parallel-oriented WSe₂ bilayer during a lateral shift of its top layer from AbA BcB to AbA CaC stacking, ε_biaxial = -1%, registry given bottom first, anions in caps by LDA (remark: not checked against measurements) => a (fixed at the monolayer value for the given strain) 3.220 Å, change in the electrostatic potential jump, upper minus lower vacuum 123.1 mV, 2D ferroelectric polarization (half the magnitude of the out-of-plane dipole change per area on switching) 0.545 pC/m, barrier height along the sliding path 17.64 meV per unit cell, interlayer slip barrier per unit interface area 1.965 meV Å⁻², max. interlayer shear stress 541 MPa
a 5-layer stack of WS2 in AbA CaC AbA BcB CbC stacking, sites lettered from the bottom, anions in capitals by LDA (remark: not checked against measurements) => a (fixed at the monolayer value) 3.131 Å, electrostatic potential jump from the vacuum below to the vacuum above -78.0 mV, 2D sheet polarization normal to the plane (positive toward the top) -0.691 pC/m